SrAg2TiF8 (space group P2/m); r2SCAN; band gap pressure coefficient -102 meV/GPa; computed derivative of the band gap with respect to ln V 3.80 eV; computed derivative of the smallest direct gap with respect to ln V 3.39 eV; inverse volume compressibility 37.3 GPa
K3Na3PbCl8 (space group R-3m); r2SCAN+rVV10; centre of gravity of the occupied Cl 3p states with respect to the top of the valence band -1.73 eV
triclinic Ca2MoO6Zr (space group P-1, No. 2); r2SCAN+U; out-of-plane hole effective mass (⊥ ab) 2.8 m_e; hole effective mass along a direction 4° from [1−10] 8.3 m_e; hole effective mass along a direction 4° from [110] 36 m_e
orthorhombic NiSr (space group Cmcm, No. 63); r2SCAN; CIELAB lightness 74; redness (a*) 0.00; colour coordinate b* -4; metric chroma C*ab 4
orthorhombic Au4Sc2Si4Y (space group Immm, No. 71); r2SCAN; dip position in the reflection spectrum 450 nm; reflectance at the dip 47 %
rhombohedral BrHISm (space group R3m, No. 160); HSE06 (remark: 4f levels left out); computed smallest direct gap 4.28 eV; computed E_gap with SO coupling 3.83 eV; computed minimum vertical band gap in the presence of SOC 4.05 eV
orthorhombic F3KMoO2 (space group Imma, No. 74); r2SCAN; F 2p electron count per atom (filled states) 5.6; centre of gravity of the occupied F 2p states with respect to the top of the valence band -3.00 eV
tetragonal FeRh4Sc3 (space group P4/mmm, No. 123); r2SCAN; N_3d(EF) of Sc in states/(eV·Sc atom) 0.20; N_3d(EF) of Fe in states/(eV·Fe atom) 0.59; N_4d(EF) of Rh in states/(eV·Rh atom) 0.22
cubic HfMgPtZn (space group F-43m, No. 216); r2SCAN; B/G 2.84; longitudinal wave velocity 4.16 km s⁻¹; sound velocity vT (shear mode) 2.04 km s⁻¹; average speed of sound 2.29 km s⁻¹; Debye temperature θD 266 K; κph,min 0.70 W/(m K)
Ta3B2S (space group P63/mmc); r2SCAN; plasma energy 4.40 eV; rms Fermi velocity ⟨v_F²⟩^(1/2) 6.39 ×10⁵ m/s; ρλ 16.9 ×10⁻¹⁶ Ω m²; minimum plasma energy ħω_p 3.91 eV; maximum Drude plasma frequency 4.63 eV; ρλ along the most favorable axis 15.6 ×10⁻¹⁶ Ω m²
cubic lithium bismuthide; r2SCAN shifted to the HSE06 gap; linear absorption coefficient (direct transitions, 589 nm) 5.4 per μm; photovoltaic efficiency limit of a 0.5 μm film from direct optical transitions 11.1 %
monoclinic FeLi4O6Sb (space group C2, No. 5); r2SCAN+U; formation energy relative to the convex hull 0.0 meV atom⁻¹; volumetric mass density 4.48 g/cm^3; ΔHf (incl. SOC) -2.052 eV/atom
tetragonal B2InRh5Zr2 (space group P4/mbm, No. 127); r2SCAN; distance between the nearest rhodium and boron atoms 2.21 angstrom; distance between the nearest zirconium and boron atoms 2.67 angstrom; distance between the nearest rhodium and indium atoms 2.73 angstrom
cubic AcCrO3 (space group Pm-3m, No. 221); r2SCAN+U; mean Bader atomic volume of chromium 7.2 Å³; mean Bader atomic volume of actinium 19.6 Å³; mean Bader atomic volume of oxygen 11.4 Å³
orthorhombic At2Bi3NaO4 (space group Amm2, No. 38); r2SCAN; average electron effective mass 0.39 m_e
tetragonal FeNi4Pt4 (space group I4/mmm, No. 139); r2SCAN; modulus of rigidity 103 GPa; elastic modulus 268 GPa; Poisson ratio (ν) 0.31; volumetric mass density 15.2 g/cm^3; inverse volume compressibility 234 GPa; universal anisotropy index A^U 0.49
hexagonal CSn3Zr5 (space group P63/mcm, No. 193); r2SCAN; N_4d(EF) of Zr in states/(eV·Zr atom) 0.96; N_5s(EF) of Sn in states/(eV·Sn atom) 0.006; N_5p(EF) of Sn in states/(eV·Sn atom) 0.15; N_2p(EF) of C in states/(eV·C atom) 0.17
monoclinic Cr2K3NaO8; r2SCAN; energy separation between the two highest valence bands 0.00 eV
orthorhombic K2P2Si (space group Ibam, No. 72); r2SCAN+rVV10; main component Vzz of the EFG tensor at P 6.17 ×10²¹ V/m²; EFG asymmetry parameter η at the P site 0.91
Sc4Co3Au (space group P4/mmm); r2SCAN; N_3d(EF) of Sc in states/(eV·Sc atom) 0.34; N_3d(EF) of Co in states/(eV·Co atom) 0.15; N_5d(EF) of Au in states/(eV·Au atom) 0.073
triclinic Br8H2RbSb (space group P-1, No. 2); r2SCAN+rVV10; distance between the nearest hydrogen and bromine atoms 1.45 angstrom; distance between the nearest antimony and bromine atoms 2.57 angstrom; distance between the nearest rubidium and bromine atoms 3.38 angstrom
Ta6Mo2Os (space group C2/m); r2SCAN; g(EF) 0.44 per eV per atom
C10H12N2O3S (space group P-1); r2SCAN+rVV10; mh* (20° from b) 5.6 m_e; valence-band hole effective mass at an angle of 28° to the reciprocal axis a* 34 m_e
cubic GdH6NaRh (space group F-43m, No. 216); r2SCAN; formation energy per atom -0.5 eV/atom